a ScGe(111)/hexagonal BN(0001) stack was studied in r2SCAN+rVV10 (remark: this method failed a lab check: work of separation), where its work of separation equals 0.310 J m⁻².
Within r2SCAN meta-GGA, the (201) surface of InY<sub>2</sub>Ge<sub>2</sub> [P4/mbm, tetragonal] is found to have an E<sub>vac</sub> − E<sub>F</sub> of 3.9 eV.
PbS(111) with a SrCl<sub>2</sub>(111) overlayer was studied in r2SCAN+rVV10 with HSE06 band edges, where its VBO (SrCl<sub>2</sub> relative to PbS) equals -3.91 eV and its CBO (SrCl<sub>2</sub> relative to PbS) equals 2.30 eV.
R-3m Sr3V2O8(01-12) on Fd-3m Si(100), fit 2 was studied in r2SCAN+rVV10, where its work of separation equals 0.989 J m⁻², its minimum atom–atom distance between film and substrate equals 1.70 Å and its interfacial dipole shift equals -2.05 eV.
Within r2SCAN meta-GGA, SnNb<sub>6</sub>C<sub>2</sub>P<sub>3</sub> [P-6m2, hexagonal] is found to have a net spin moment of 0.0 μ_B/atom.
the CdTe/Zn<sub>0.3125</sub>Cd<sub>0.5625</sub>Mg<sub>0.125</sub>Te heterojunction grown on CdTe(001) was studied in HSE06+SOC, where its CBO (Zn<sub>0.3125</sub>Cd<sub>0.5625</sub>Mg<sub>0.125</sub>Te relative to CdTe) equals 0.171 eV, its VBO (CdTe relative to Zn<sub>0.3125</sub>Cd<sub>0.5625</sub>Mg<sub>0.125</sub>Te) equals 0.0175 eV, its calculated energy gap of CdTe equals 1.27 eV and its calculated energy gap of Zn<sub>0.3125</sub>Cd<sub>0.5625</sub>Mg<sub>0.125</sub>Te equals 1.45 eV.
the PbTiO<sub>3</sub>/CaSnO<sub>3</sub> heterojunction grown on La<sub>0.5</sub>Bi<sub>0.5</sub>ScO<sub>3</sub>(001) was studied in a dielectric-dependent hybrid+SOC, where its VBO (PbTiO<sub>3</sub> relative to CaSnO<sub>3</sub>) equals 1.86 eV, its calculated energy gap of PbTiO<sub>3</sub> equals 2.30 eV and its calculated energy gap of CaSnO<sub>3</sub> equals 4.59 eV.
monolayer PtTeSe stacked on monolayer ZrS<sub>2</sub> was studied in r2SCAN+rVV10 with HSE06 band edges (remark: this method failed a lab check: barrier for holes), where its VBO (ZrS<sub>2</sub> relative to PtTeSe) equals -1.26 eV.
a BaTe(100)/RbBr(100) stack was studied in r2SCAN+rVV10, where its work of separation equals 0.485 J m⁻², its minimum atom–atom distance between film and substrate equals 3.45 Å and its interfacial dipole shift equals 0.759 eV.
Within r2SCAN+rVV10 with HSE06 band edges, monolayer HfSe<sub>2</sub> supported on Mg(10-10) (remark: this method failed a lab check: a barrier's change between two contacts, against spectra) is found to have an electron injection barrier of 0.161 eV and a hole injection barrier of 0.975 eV.
C2/m Pt3Si(110) on F-43m BeS(110) was studied in r2SCAN+rVV10 with HSE06 band edges (remark: this method failed a lab check: a barrier's change between two metals on one substrate), where its electron injection barrier equals 1.86 eV and its hole injection barrier equals 2.22 eV.
the In<sub>0.25</sub>Ga<sub>0.75</sub>As<sub>0.6875</sub>Sb<sub>0.3125</sub>/In<sub>0.25</sub>Ga<sub>0.75</sub>As<sub>0.4375</sub>Sb<sub>0.5625</sub> heterojunction grown on InP(001) was studied in HSE06+SOC, where its CBO (In<sub>0.25</sub>Ga<sub>0.75</sub>As<sub>0.4375</sub>Sb<sub>0.5625</sub> relative to In<sub>0.25</sub>Ga<sub>0.75</sub>As<sub>0.6875</sub>Sb<sub>0.3125</sub>) equals 0.148 eV, its VBO (In<sub>0.25</sub>Ga<sub>0.75</sub>As<sub>0.6875</sub>Sb<sub>0.3125</sub> relative to In<sub>0.25</sub>Ga<sub>0.75</sub>As<sub>0.4375</sub>Sb<sub>0.5625</sub>) equals -0.251 eV, its calculated energy gap of In<sub>0.25</sub>Ga<sub>0.75</sub>As<sub>0.6875</sub>Sb<sub>0.3125</sub> equals 0.550 eV and its calculated energy gap of In<sub>0.25</sub>Ga<sub>0.75</sub>As<sub>0.4375</sub>Sb<sub>0.5625</sub> equals 0.447 eV.